- TiTeSe (P3m1): rev-vdW-DF2 volume 25 A^3/atom